zirconium dodecaboride (Fm-3m) | GGA-PBE | near-Fermi-level density of states (DOS, window half-width ≈ 0.4 eV): 0.100 states/eV per atom
BiSbSe3 (Pnma), (100) surface, 17.4 Å film | GGA-PBE | nearest-neighbor distance averaged over all atoms: 2.722 Å | film thickness (nucleus to nucleus): 18.36 Å | smallest interatomic separation: 2.591 Å
ordered SnS1.5Se0.5 (Cm) | rev-vdW-DF2 | formation energy per atom: -0.46 eV per atom
CrAs (Pnma), (010) surface, 7.2 Å film | GGA-PBE | γ_surf: 1.20 J/m²
HgZnTe2 (P-4m2), Bi substituting for Te, 12.5% Bi | GGA-PBEsol | unit-cell edge length a: 4.411 Å | unit-cell parameter c: 6.423 Å | average bond length at the dopant site (4 nearest neighbors): 2.732 Å | relative variation of the volume per atom: 0.450 %
TiSi (Cmmm), Ge substituting for Si, under +1.2% of biaxial strain in the (100) plane, 25% Ge | GGA-PBEsol | near-Fermi-level density of states (DOS, window half-width ≈ 0.4 eV): 0.601 states/eV per atom
Zr2Ga (I4/mcm), Ge on the Ga site, Ge doping level: 25% | r²SCAN | unit-cell edge length a: 6.683 Å | unit-cell parameter c: 5.441 Å | average bond length at the dopant site (10 nearest neighbors): 2.834 Å | relative variation of the volume per atom: -0.470 %
ordered TaWSe3.5Te0.5 (P3m1), Br on the Se site (site 5 of 7), site fraction 1/21 | PBE+D3(BJ) | unit-cell edge length a: 3.381 Å | unit-cell parameter c: 25.42 Å | average bond length at the dopant site (3 nearest neighbors): 2.631 Å | relative variation of the volume per atom: -0.561 %